* ordered SbTe0.5Se0.5 (space group P3m1): DFT-HSE06 (remark: doubtful: the gap is so narrow that the bands may be crossed or inverted) computed energy gap 0.12 eV
* h-BN (space group P63/mmc): HSE06@PBE computed energy gap 4.81 eV; vs experimental value: band gap 6.4 eV (hexagonal, approximate)